{"formula": "bare Ru(0001) surface", "case": "surface Ru atom (bonded to 9 Ru, and to O of the adsorbate; level with the adsorbate-free surface's top heavy atom) beside intact adsorbed EtCOOH, adsorbed at a surface density of 0.99 × 10¹⁴ per cm²", "xc": "PBEsol ΔSCF on r²SCAN+rVV10 geometries", "remark": "its lab check passed, but had no case like this", "Ru 3d5/2 core-level binding energy (CLBE, Fermi-level reference, aligned to one measured peak) [eV]": 279.90, "Ru 3d5/2 binding energy shift relative to the substrate peak [eV]": -0.09}
{"formula": "bare RuAl(110)", "case": "surface Ru atom (bonded to 6 Al and 4 Ru, and to N of the adsorbate; 0.2 Å above the adsorbate-free surface's top heavy atom) beside reacted N2O (split into N2 (on Ru) and O (on Al and Ru)), coverage 1.00 per nm²", "xc": "r²SCAN ΔSCF on r²SCAN+rVV10 geometries", "remark": "its lab check passed, but had no case like this; its calibration, in a metal, may not carry over; other products may be lower", "Ru 3d5/2 core-level binding energy (CLBE, Fermi-level reference, aligned to one measured peak) [eV]": 279.13}